Computed values

orthorhombic LiHgOCl (space group Pmma) by r2SCAN+rVV10 => electron effective mass 0.60 electron masses
rhombohedral Sr3Rh2O9 (space group R-3c) by r²SCAN => electron effective mass 10.00 electron masses